Computed values

According to DFT (LDA), an As substitutional on P (As_P) in ordered Mg0.5Zn0.5SiP2 [I-4] (substituted fraction x = 1/16) (remark: doubtful: it includes the strain energy of another functional's geometry) has a substitution energy of 0.3 eV.
At the DFT-PBEsol level, an In substitutional on Ge (In_Ge) in Sr3Ga3Ge2TaO14 [P321] (substituted fraction x = 1/4) shows a substitution energy of 4.2 eV.
According to PET-OMat-S (machine-learned potential), an Y substitutional on Cr (Y_Cr) in C15 TiCr2 (substituted fraction x = 1/16) has a substitution energy of 3.6 eV.
At the DFT-PBEsol level, an Au substitutional on Si (Au_Si) in Hf2Si [I4/mcm] (substituted fraction x = 1/8) shows a substitution energy of 1.8 eV.
According to DFT-r2SCAN, a Sn substitutional on Ga (Sn_Ga) (12-fold site) in AgGa6 [P4/mmm] (substituted fraction x = 1/24) has a substitution energy of 0.4 eV.
At the DFT-r2SCAN level, In substituting for Zn in SrPtZn [P-6m2] (1 in 8) shows a substitution energy of 0.1 eV.
At the DFT-PBEsol level, a Ge substitutional on Sb (Ge_Sb) in Sc2SbO2 [I4/mmm] (substituted fraction x = 1/5) shows a substitution energy of 0.8 eV.
According to DFT-r2SCAN, a C substitutional on N (C_N) (site 4 of 4) in Sc6GaN7 [C2/m] (substituted fraction x = 1/21) has a substitution energy of 4.2 eV.
At the DFT-HSE06 level, an In substitutional on Ge (In_Ge) (next to 1 Ge and 4 Rh) in Y2IrRh3Ge4 [C222] (substituted fraction x = 1/12) (remark: doubtful: it includes the strain energy of another functional's geometry) shows a substitution energy of 1.3 eV.
According to DFT-r2SCAN, Nb substituting for Sc in ScAg2Sb [P4/mmm] (1 in 8) has a substitution energy of 2.2 eV.
According to SevenNet-0 (machine-learned potential), a Nb substitutional on Ta (Nb_Ta) in Ti2TaSb [P42/mmc] (substituted fraction x = 1/8) has a substitution energy of -0.2 eV.
At the DFT-r2SCAN level, a Sn substitutional on Ga (Sn_Ga) (site 5 of 5) in Ga5AlAsSb5 [Pm] (substituted fraction x = 1/20) (remark: doubtful) shows a substitution energy of 0.8 eV.
At the PET-OMat-S (machine-learned potential) level, S substituting for P (next to 3 Fe and 6 Ti) in TiFeP [P-62m] (1 in 9) shows a substitution energy of 0.7 eV.
According to DFT-r2SCAN, a Sb substitutional on Sn (Sb_Sn) in TaFe2Sn [Fm-3m] (substituted fraction x = 1/8) (remark: not the ground state) has a substitution energy of 0.1 eV.
According to r²SCAN+D3(BJ)-ATM, a Si substitutional on In (Si_In) (site 1 of 3) in ordered In1.5Ga1.5BAs4 [Pm] (substituted fraction x = 1/6) (remark: doubtful) has a substitution energy of 1.0 eV.
According to DFT-HSE06, a Mg substitutional on Cu (Mg_Cu) in YCu3Se3 [R-3] (substituted fraction x = 1/12) (remark: doubtful: it includes the strain energy of another functional's geometry) has a substitution energy of 0.2 eV.
According to r²SCAN+SOC, Pb substituting for Al in YGaAl2 [P4/mmm] (1 in 16) (remark: doubtful: it includes the strain energy of another functional's geometry) has a substitution energy of 0.5 eV.
At the DFT-PBEsol level, Li substituting for Bi in Ba2BiTaO6 [C2/m] (1 in 4) shows a substitution energy of 0.0 eV.
According to MACE-MPA-0 (machine-learned potential), a Co substitutional on Cr (Co_Cr) in WCr4Al [F-43m] (substituted fraction x = 1/16) has a substitution energy of 0.1 eV.
At the DFT-PBEsol level, a Sr substitutional on Ti (Sr_Ti) (site 2 of 2) in Ni3Ti-type TiPd3 (substituted fraction x = 1/12) shows a substitution energy of 1.1 eV.
According to DFT-HSE06, a Mn substitutional on Ru (Mn_Ru) in LaYRu4 [F-43m] (substituted fraction x = 1/16) (remark: doubtful: it includes the strain energy of another functional's geometry) has a substitution energy of -0.3 eV.
At the DFT-r2SCAN level, substitutional Zr (Zr_Na) in bcc Na (substituted fraction x = 1/32) (remark: doubtful) shows a substitution energy of 3.4 eV.
At the MACE-MPA-0 (machine-learned potential) level, Bi substituting for Te in BeCu2SiTe4 [I-42m] (1 in 16) shows a substitution energy of 1.2 eV.
According to DFT-PBEsol, a Be substitutional on Pb (Be_Pb) in PbSe2 [I4/mcm] (substituted fraction x = 1/8) (remark: doubtful) has a substitution energy of 0.7 eV.